Computed values

| formula | space group | theory | formation energy referenced to the Pm phases of Mg3ZnSe3Te and Mg3HgSe3Te [meV/atom] |
|---|---|---|---|
| HgZnMg6Se6Te2 | Cm, no. 8 | SCAN+rVV10 | -0.27 |